Crystal & System & Functional & Remark & Pseudocubic short-axis length [Å] & Intermediate pseudocubic lattice parameter [Å] & Largest pseudocubic lattice parameter [Å] \\
\hline
P21/c HfO$_2$ with 12.5% of the cations replaced by C & σ = 0, single SQS configuration, Hf$_{28}$C$_4$O$_{64}$ & DFT-r2SCAN & not checked against measurements & 5.116 & 5.145 & 5.352 \\
tetragonal (P42/nmc) ZrO2 with Sr on 6.25% of the cation sites and compensating vacancies on 3.12% of the O sites, with the dopants filling adjacent cation planes in turn, normal to the polar phase's b axis & stress-free, Zr30Sr2O62 cell & DFT (LDA) & not checked against measurements & 5.077 & 5.078 & 5.088 \\
monoclinic (P21/c) HfO2 & clamped to the polar phase's (101) plane at +3% biaxial strain, in its own lowest orientation & DFT-PBEsol & not checked against measurements & 4.982 & 5.119 & 5.168 \\
t-phase HfO$_2$ (P42/nmc) with 6.25% Al (cation-site basis) and 1.56% compensating O vacancies (O-site basis) & in-plane lattice fixed to the polar phase's (111) plane at +2% biaxial strain, most stable orientation of this phase, one Hf$_{30}$Al$_2$O$_{63}$ special quasirandom structure & DFT (LDA) & not checked against measurements; the tetragonal cell is distorted, and is tetragonal only on average & 5.022 & 5.030 & 5.170 \\
antipolar o-Hf$_{0.5}$Zr$_{0.5}$O$_2$ (Pbca) & in-plane lattice fixed to the polar phase's (001) plane at +2% biaxial strain, most stable orientation of this phase, one Hf$_{16}$Zr$_{16}$O$_{64}$ special quasirandom structure & DFT-r2SCAN & not checked against measurements & 4.948 & 5.152 & 5.372 \\
monoclinic (P21/c) Hf0.5Zr0.5O2 with Gd on 3.12% of the cation sites, Sc on 3.12% of the cation sites and compensating vacancies on 1.56% of the O sites & stress-free, one quasi-random Hf15Zr15GdScO63 cell & DFT-r2SCAN & not checked against measurements & 5.150 & 5.216 & 5.310 \\
monoclinic (P21/c) ZrO2 with Si on 12.5% of the cation sites, with the dopants filling adjacent cation planes in turn, normal to the polar phase's a axis & stress-free, Zr28Si4O64 cell & DFT (LDA) & not checked against measurements & 5.059 & 5.097 & 5.254 \\
ZrO$_2$ in the tetragonal P42/nmc phase with 6.25% gadolinium and 6.25% niobium substitution on the cation sublattice & σ = 0, single SQS configuration, Zr$_{28}$Gd$_2$Nb$_2$O$_{64}$ & DFT-PBEsol & not checked against measurements & 5.081 & 5.101 & 5.181 \\
P21/c monoclinic phase of Hf$_{0.5}$Zr$_{0.5}$O$_2$ with Al dopants on 12.5% of cation sites and Nb co-dopants on 12.5% & σ = 0, single SQS configuration, Hf$_{12}$Zr$_{12}$Al$_4$Nb$_4$O$_{64}$ & DFT-PBEsol & not checked against measurements & 5.048 & 5.087 & 5.278 \\
Ge-doped tetragonal Hf$_{0.5}$Zr$_{0.5}$O$_2$ (P42/nmc) with 3.12% of the cation sites substituted & σ = 0, single SQS configuration, Zr$_{16}$Hf$_{15}$GeO$_{64}$ & DFT-HSE06 & not checked against measurements & 5.062 & 5.062 & 5.193 \\
Ti-doped antipolar orthorhombic Pbca HfO$_2$ with 9.38% of the cation sites occupied by Ti & σ = 0, single SQS configuration, Hf$_{29}$Ti$_3$O$_{64}$ & DFT (LDA) & not checked against measurements & 4.919 & 4.979 & 5.153 \\
tetragonal (P42/nmc) ZrO2 with Se on 1.56% of the anion sites & variable-cell relaxation to zero stress, Zr$_{32}$O$_{63}$Se supercell & DFT (LDA) & not checked against measurements; the tetragonal cell is distorted, and is tetragonal only on average & 5.069 & 5.070 & 5.173 \\